Formula & System & Theory & Remark & ¹⁷O quadrupole coupling C_Q (eQV_zz/h) [MHz] & EFG asymmetry parameter η \\
\hline
low-density a-InGaZnO$_4$ model with ρ = 5.53 g·cm⁻³ & O atom (bonded to 1 In, 1 Ga and 2 Zn; 3.20 Å from the defect) at interstitial H (charge +1; as a hydroxyl; nearest metals Ga at 2.4 Å, Ga at 2.6 Å, Zn at 2.6 Å, Zn at 2.9 Å and Ga at 3.0 Å) & DFT-r2SCAN & such values missed their lab check; a learned potential made the glass & 2.54 & 0.51 \\